First-principles data

Within r2SCANh, monoclinic Cd1 Li2 Mg3 Sc2 Te8 (#5) (remark: doubtful: it includes the strain energy of another functional's geometry) is found to have an energy of mixing from LiCd2ScTe4 and LiMg2ScTe4 in the I-42m structure of 0.074 meV/atom.